Calculated properties

Compound, System, Theory, Remark, Result
α-cristobalite SiO2(101) with 4.9 single silanols per nm², "N atom (in C6H14NSi; bonded to 2 C and Si; accepting an H bond from O) of the adsorbed product of the step O-H* + SiMe3(NC4H8) → O-SiMe2(NC4H8)* + CH4, coverage 0.61 per nm²", PBEsol ΔSCF on r²SCAN+rVV10 geometries, not checked against measurements; the product may have lower forms, core-level N 1s binding-energy shift (relative to N bonded to 2 C and Si in gaseous SiMe3(NC4H8)) 0.93 eV
β-silicon nitride, "aluminum-carbon pair (AlSi–CN), charge 0, on the N site with 3 Si at 1.73 Å, atom: N with 2 Si at 1.66 to 1.68 Å and 1 Al at 1.82 Å, 1.8 Å from the defect", HSE06 ΔSCF on r²SCAN geometries, such values missed their lab check, N 1s core-level shift relative to the same site in the perfect crystal -1.00 eV; N 1s binding energy minus its site-averaged value in the defect-free lattice -0.90 eV